Calculated properties

Task: estimate the HSE06 result for a N substitutional on O in Ga1 In1 O4 Zn1 (space group #10) (ordered cation arrangement, O site bonded to 2 Ga and 2 Zn at 1.99 Å on average, net magnetization 2 μB (q = +3), 1 μB (q = +2)) (remark: one charge is never the lowest (negative U); the spin is unsure; an unsure charge correction; from an extrapolated curve; such barriers missed their lab check, and real ones can be far lower).
Answer: classical electron capture barrier at charge +3 from the configuration coordinate diagram 0.02 eV

Task: estimate the scalar-relativistic CCSD(T) result for the titanium–cobalt neutral-atom pair in isolation (lowest electronic state found, relative to the separated-atom limit) (remark: not checked against measurements).
Answer: V(r = 0.25 Å) 6709.4 eV, V(r = 0.3 Å) 4292.9 eV, V(r = 0.35 Å) 2888.9 eV, V(r = 0.4 Å) 2039.0 eV, V(r = 0.45 Å) 1487.2 eV and V(r = 0.5 Å) 1067.0 eV